orthorhombic Ta$_{2}$O$_{5}$ (space group #59), +3% (100) biaxial strain, out-of-plane dimension fixed by PET-OMat-S+D3(BJ) (machine-learned potential) (remark: doubtful) -> strain energy 32.56 meV/atom, half-trace of the in-plane stress tensor (compression negative) 10.93 GPa
hexagonal HfWN$_{2}$ (space group #187) by SCAN -> D(E) averaged from about 0.2 eV below to about 0.2 eV above E$_{F}$ 0.263 states/eV per atom, average Fermi velocity 2.770 10⁵ m/s
cubic double perovskite Sr$_{2}$CrReO$_{6}$ by GGA-PBEsol (remark: doubtful) -> formation energy -2.33 eV atom⁻¹
monoclinic VTaC$_{2}$ (space group #10) by MACE-MPA-0 (machine-learned potential) (remark: without LO-TO splitting) -> highest phonon wavenumber at q = 0 (without LO–TO splitting) 723 cm-1
Ca2SiCO6 (space group R32) by HSE06@PBE -> calculated band gap E$_{g}$ 5.59 eV
trigonal LaYIn$_{2}$O$_{6}$ (space group #156), at a pressure of 9 GPa by GGA-PBEsol -> hole effective mass (harmonic mean over directions) 3.677 m₀
LiBe2Ge2 (space group P4/nmm) by PET-OMAD-S (machine-learned potential) -> softest optical mode frequency at q = 0 (negative if unstable) 70.23 cm-1
trigonal Hf$_{2}$Ti$_{2}$AlN$_{3}$ (space group #164), +1.5% (0001) biaxial strain by GGA-PBEsol -> out-of-plane strain ε$_{⊥}$ for the (0001) orientation -0.980 %
Ga4Al2P3As3 (space group P3m1), -1% uniaxial strain along [11-20] by r²SCAN -> average transverse strain 0.219 %
rhombohedral SrAl$_{2}$TiO$_{6}$ (space group #155), at a pressure of 7.5 GPa by HSE -> calculated direct gap E$_{g}$,dir 3.174 eV
PbSnSeTe (space group P4/mmm), -1.5% uniaxial strain along [100] by PET-MAD-S 1.6 (machine-learned potential) -> strain energy 0.788 meV/atom, stress along the uniaxial loading direction (positive for tension) -0.552 GPa
MgZn4S5 (space group R3m), -1.5% biaxial strain in the (0001) plane by PET-OMAD-S (machine-learned potential) -> strain energy 3.935 meV/atom, half-trace of the in-plane stress tensor (compression negative) -2.173 GPa
GeC (space group P63mc), on the lattice of SiC by GW (G₀W₀@PBEsol) -> calculated direct gap E$_{g}$,dir 4.912 eV
D022 NbAl$_{3}$, uniaxial strain ∥ [001]: +1.2% by r²SCAN -> V/N 15.9 Å³/atom
tetragonal GeSb$_{2}$Se$_{2}$Te$_{2}$ (space group #119) by DFT-LDA -> V/N 27.0 Å³/atom
monoclinic Co$_{3}$InFeO$_{6}$ (space group #8) by PBE+U -> total magnetic moment per atom 0.00 μB/atom